Calculated properties

crystal  symmetry  method  remark  density of states within about 0.2 eV of the Fermi level [states/eV per atom]  spin polarisation near the Fermi level [%]  largest spin moment on one atom [μB]
MnNiCu5  Cm, No. 8  DFT (r2SCAN)  not the ground state  0.455  -30.13  3.900